Task: estimate the RPBE result for Ta3Zr2 (R-3m, no. 166).
Answer: theoretical band gap 0.00 eV

Q: What does SCAN give for Tl2ZnICl3 (P21)?
A: The theoretical band gap is 3.89 eV.